At the GGA-PBEsol level, the (010) surface of Al<sub>2</sub>MgBa<sub>2</sub>As<sub>4</sub> [C2/m] (8.1 Å film) shows a conduction band minimum below the vacuum level of 3.18 eV.
At the BEEF-vdW level, the (110) surface of ordered PbSe<sub>0.8</sub>Te<sub>0.2</sub> [I4/mmm] (12.4 Å film) shows a conduction band minimum below the vacuum level of 3.64 eV.
At the rVV10 level, an ultrathin sheet of Pt<sub>3</sub>SnS<sub>8</sub> [P2/m] (1 layer) shows a conduction band minimum below the vacuum level of 4.93 eV.
At the r²SCAN level, the (100) surface of ordered Ga<sub>0.8</sub>Al<sub>0.2</sub>Sb [I-4] (14.5 Å film) shows a conduction band minimum below the vacuum level of 4.12 eV.
According to r²SCAN, the (10-10) surface of NaICl<sub>2</sub> [P6<sub>3</sub>/mmc] (15.2 Å film) has a conduction band minimum below the vacuum level of 4.73 eV.
According to LDA, the (010) surface of GaHg<sub>2</sub>CsSe<sub>4</sub> [I222] (12.4 Å film) has a conduction band minimum below the vacuum level of 3.79 eV.
At the r²SCAN level, the (110) surface of ordered Sn<sub>0.25</sub>Ge<sub>0.75</sub> [I-42d] (4.2 Å film, hydrogen-capped) shows a conduction band minimum below the vacuum level of 3.08 eV.
According to HSE, the (11-20) surface of AgNa<sub>4</sub>Cl<sub>5</sub> [R-3m] (7.9 Å film) has a conduction band minimum below the vacuum level of 2.08 eV.
At the HSE12 level, the (100) surface of LiBaGaP2 [C2/m] (21.6 Å film) shows a conduction band minimum below the vacuum level of 2.33 eV.
According to r2SCAN+rVV10, the (10-10) surface of Pb<sub>3</sub>MgS<sub>2</sub>Se<sub>2</sub> [R-3m] (3.6 Å film) has a conduction band minimum below the vacuum level of 4.09 eV.
At the r²SCAN level, the (100) surface of KHBr<sub>2</sub> [I4/mcm] (3.6 Å film) shows a conduction band minimum below the vacuum level of 1.62 eV.
At the WC level, the (11-20) surface of HgNa<sub>2</sub>K<sub>2</sub>As<sub>2</sub> [R-3m] (13.3 Å film) shows a conduction band minimum below the vacuum level of 2.73 eV.
According to GGA-PBEsol, a (11-20)-cut slab of TlLi<sub>2</sub>AsI<sub>6</sub> (about 11 Å thick (on the ordered crystal's own axes)) has a conduction band minimum below the vacuum level of 4.41 eV.
According to r2SCAN+SOC, the (110) surface of In2PBi [I-42d] (8.9 Å film) has a conduction band minimum below the vacuum level of 3.87 eV.
At the HSE level, the (110) surface of OsSr<sub>2</sub>H<sub>6</sub> [Fm-3m] (10.7 Å film) shows a conduction band minimum below the vacuum level of 1.75 eV.
According to TASK, vanadium substituting for titanium in a sheet of TiBr<sub>2</sub> (25% V) (remark: doubtful: the cells may be in different spin or electronic states, so their differences needn't come from the stated change) has a conduction band minimum below the vacuum level of 3.51 eV.
According to r²SCAN, the (11-20) surface of TiCdInCl<sub>6</sub> [P312] (6.6 Å film) has a conduction band minimum below the vacuum level of 4.12 eV.
According to HSE, the (11-20) surface of Al<sub>4</sub>ZnAs<sub>4</sub>Se [R3m] (8.0 Å film) has a conduction band minimum below the vacuum level of 3.93 eV.
According to r²SCAN, the (010) surface of Sr<sub>3</sub>SSe<sub>2</sub> [Immm] (12.3 Å film) has a conduction band minimum below the vacuum level of 1.95 eV.
According to LDA, an ultrathin sheet of Sb<sub>3</sub>AsS<sub>6</sub> [P2<sub>1</sub>/m] (1 layer) has a conduction band minimum below the vacuum level of 4.65 eV.
According to MS1, the (001) surface of AuLaS<sub>2</sub> [Pmma] (17.3 Å film) has a conduction band minimum below the vacuum level of 3.66 eV.
At the HSE level, the (100) surface of SrGeV<sub>2</sub>O<sub>8</sub> [C2/m] (4.2 Å film) shows a conduction band minimum below the vacuum level of 5.15 eV.
At the GGA-PBEsol level, a (110)-cut slab of SnCdSb<sub>2</sub> (about 14 Å thick, with P for the outermost Sb) shows a conduction band minimum below the vacuum level of 4.44 eV.
According to GGA-PBEsol, the (010) surface of GaAl<sub>2</sub>PAs<sub>2</sub> [Imm2] (11.9 Å film) has a conduction band minimum below the vacuum level of 4.30 eV.
According to GGA-PBEsol, neutral antisite sulfur on the selenium sublattice (site 5 of 5) in a sheet of Sn<sub>4</sub>TiS<sub>5</sub>Se<sub>5</sub> (30-atom cell) (remark: doubtful: it relaxed to a cell whose proportions differ from the given one's by over 8%) has a conduction band minimum below the vacuum level of 5.72 eV.
According to r²SCAN, the (100) surface of TiBa<sub>2</sub>Se<sub>4</sub> [I4/mmm] (12.3 Å film) (remark: doubtful: the cell's symmetry or starting geometry may have kept it from a lower structure) has a conduction band minimum below the vacuum level of 4.29 eV.
At the GGA-PBEsol level, a (100)-cut slab of TiGeO<sub>4</sub> (about 9 Å thick (on the ordered crystal's own axes), with Hf for the outermost Ti) shows a conduction band minimum below the vacuum level of 3.86 eV.
At the HSE12s level, the (100) surface of NiCuO<sub>2</sub> [C2/m] (12.1 Å film) (remark: doubtful: this k-mesh is coarse for a metal) shows a conduction band minimum below the vacuum level of 1.96 eV.
According to GGA-PBEsol, the (11-20) surface of MgCa<sub>2</sub>S<sub>3</sub> [P-3m1] (9.7 Å film) has a conduction band minimum below the vacuum level of 2.45 eV.
At the r2SCAN+D3(BJ) level, an ultrathin sheet of BiSbTe<sub>3</sub> [Pmn2<sub>1</sub>] (1 layer) shows a conduction band minimum below the vacuum level of 4.09 eV.
At the TASK level, the (001) surface of GaFrS<sub>2</sub> [C2/c] (10.9 Å film) shows a conduction band minimum below the vacuum level of 1.20 eV.
At the GGA-PBEsol level, the (010) surface of Ga<sub>5</sub>PAs<sub>3</sub>Sb [Cm] (8.1 Å film) shows a conduction band minimum below the vacuum level of 4.07 eV.